DFT results

compound & symmetry & case & functional & result \\
\hline
Sc$_2$HfSiO$_7$ & Cm, monoclinic & neutral hafnium vacancy (VHf), simulation box of 44 atoms & DD-RSH-CAM & calculated electronic gap between occupied and empty levels 4.997 eV; cell spin magnetic moment 4 μ_B; maximum atom-resolved spin moment 0.883 μ_B \\
HgPo & P3$_1$21, trigonal & cadmium incorporated on the mercury sublattice (CdHg), dopant: Cd, 8.33% & PBEsol & calculated electronic gap between occupied and empty levels 0.095 eV \\
Ga$_5$AlP$_2$Sb$_4$ & P3m1, trigonal & indium incorporated on the aluminum sublattice (InAl), site fraction 1/4 & HISS & calculated electronic gap between occupied and empty levels 0.160 eV \\
InGa$_4$BAs$_6$ & P-4m2, tetragonal & lead incorporated on the indium sublattice (PbIn), site fraction 1/4 & PBEsol & calculated electronic gap between occupied and empty levels 0.000 eV \\
ordered ZnS$_{0.375}$Se$_{0.25}$Te$_{0.375}$ & Pm, monoclinic & antimony incorporated on the selenium sublattice (SbSe) (site 2 of 2), site fraction 1/4 & HSEsol & calculated electronic gap between occupied and empty levels 0.000 eV \\
ordered In$_{0.5}$Al$_{0.5}$As$_{0.625}$Sb$_{0.375}$ & Cm, monoclinic & silicon incorporated on the aluminum sublattice (SiAl) (site 1 of 4), dopant: Si, 25% & PBEsol & calculated electronic gap between occupied and empty levels 0.000 eV \\
MgLaZnIn & F-43m, cubic & mercury incorporated on the indium sublattice (HgIn), dopant: Hg, 25% & HSE06 & calculated electronic gap between occupied and empty levels 0.000 eV \\
ζ-V$_2$O$_5$ & - & neutral hydrogen interstitial ($\mathrm{H_{i}}$), simulation box of 42 atoms & HSE06 & calculated electronic gap between occupied and empty levels 1.577 eV; cell spin magnetic moment 1 μ_B; maximum atom-resolved spin moment 0.761 μ_B \\
TaCl$_4$ & C2/m, monoclinic & - & rVV10 & calculated electronic gap between occupied and empty levels 1.051 eV \\
GeSb$_2$Te$_4$ & R3m, rhombohedral & rhodium incorporated on the antimony sublattice (RhSb) (site 1 of 2), site fraction 1/8 & r2SCAN+rVV10 & calculated electronic gap between occupied and empty levels 0.059 eV \\
phenacite-type Ge$_3$N$_4$ & - & arsenic incorporated on the nitrogen sublattice (AsN) (site 2 of 2), site fraction 1/24 & HSE06 & calculated electronic gap between occupied and empty levels 1.899 eV \\
BeZn$_3$O$_4$ & Pmn2$_1$, orthorhombic & silver incorporated on the zinc sublattice (AgZn) (site 1 of 2), site fraction 1/12 & DD-RSH-CAM & calculated electronic gap between occupied and empty levels 2.666 eV; cell spin magnetic moment 1 μ_B; maximum atom-resolved spin moment 0.472 μ_B \\
rhombohedral LaGaO3 & R-3c & Ag substituting for Ga, 1 in 8 & DD-RSH-CAM & calculated electronic gap between occupied and empty levels 3.658 eV; cell spin magnetic moment 2 μ_B; maximum atom-resolved spin moment 0.912 μ_B \\
In$_5$GaP$_4$Sb$_2$ & Cm, monoclinic & neutral antimony self-interstitial ($\mathrm{Sb_{i}}$), simulation box of 36 atoms & HSE06 & calculated electronic gap between occupied and empty levels 0.000 eV \\
AgAsBaTe3 & P21/m & rubidium replacing barium (Rb_Ba), 1 of 4 replaced & optB88-vdW & calculated electronic gap between occupied and empty levels 0.000 eV \\
InSiTe3 & P-31m & Ru substituting for Te, 16.7% Ru & HSE06 & calculated electronic gap between occupied and empty levels 0.000 eV \\